DFT results

We ran r2SCAN on phosphorus incorporated on the carbon sublattice next to a carbon-site vacancy in 4H-SiC (4H, q = +1, Cs symmetry) and found that its mean distance from P to 3 Si neighbours (for the defect's P) is 2.169 Å and its net spin moment is 0 μB.